Calculated properties

When YbPt (Pnma) is calculated with DFT-r2SCAN, the ΔE_f is -1.19 eV atom⁻¹.

We ran DFT-r2SCAN on Sc2ReO5 (I4/m) (spin-restricted) and found that its ΔE_f is -2.85 eV atom⁻¹.

When Li2AuSb (F-43m) is calculated with DFT-PBE, the ΔE_f is -0.54 eV atom⁻¹.

We ran r²SCAN+rVV10 on Ca3YSb3 (C2) and found that its ΔE_f is -1.29 eV atom⁻¹.

When Rb5Mo6As3S3 (P-6m2) (spin-restricted) is calculated with r²SCAN+rVV10, the ΔE_f is -0.58 eV atom⁻¹.

When SrPd2Cd (Pnma) is calculated with DFT-r2SCAN, the ΔE_f is -0.53 eV atom⁻¹.

When Li3N (R-3m) is calculated with DFT-r2SCAN, the ΔE_f is -0.31 eV atom⁻¹. Measurements on Li3N (P6/mmm) find a formation enthalpy of -164 kJ/mol.

When TiTcCo2 (Fm-3m) is calculated with DFT-PBE, the ΔE_f is -0.11 eV atom⁻¹.

When AgMn2FeSe4 (I-42m) is calculated with DFT-r2SCAN, the ΔE_f is -0.63 eV atom⁻¹.

We ran r²SCAN+rVV10 on LaRhSi (P2_13) and found that its ΔE_f is -1.04 eV atom⁻¹.

We ran r²SCAN+rVV10 on FeTeCl7 (P1) and found that its ΔE_f is -0.96 eV atom⁻¹.

When Rb3(OH)3·2H2O (Pm) is calculated with DFT-PBEsol, the ΔE_f is -1.31 eV atom⁻¹.

We ran r²SCAN+rVV10 on TiBr2F (P4_2/mmc) and found that its ΔE_f is -2.21 eV atom⁻¹.

When Nb5GeB2 (I4/mcm) is calculated with DFT-r2SCAN, the ΔE_f is -0.67 eV atom⁻¹.

We ran r²SCAN+U on Li2Fe3O5 (P1) and found that its ΔE_f is -1.83 eV atom⁻¹.

We ran DFT-r2SCAN on CsBeAuS2 (Cmme) and found that its ΔE_f is -1.01 eV atom⁻¹.

We ran DFT-r2SCAN on LaRuRh2Ge2 (Cmmm) and found that its ΔE_f is -0.76 eV atom⁻¹.

When NiPtF6 (Fdd2) is calculated with DFT-PBE, the ΔE_f is -1.47 eV atom⁻¹.

When MgZn2N2 (P-3m1) is calculated with DFT-HSE06, the ΔE_f is -0.20 eV atom⁻¹.

When MnCm2O4 (I4/mmm) is calculated with r²SCAN+U, the ΔE_f is -3.03 eV atom⁻¹.

When Rb2P2S6 (Immm) is calculated with r²SCAN+rVV10, the ΔE_f is -0.82 eV atom⁻¹.

We ran DFT-r2SCAN on CaZnGa (P6_3/mmc) and found that its ΔE_f is -0.46 eV atom⁻¹.

When V2O3 (I4_1/amd) is calculated with DFT-PBE, the ΔE_f is -1.78 eV atom⁻¹. In experiments on V2O3 (R-3c), the formation enthalpy is -1210 kJ/mol, or -2.51 eV/atom (298 K).

When H5P3O10 (P1) (spin-restricted) is calculated with r²SCAN+rVV10, the ΔE_f is -1.78 eV atom⁻¹.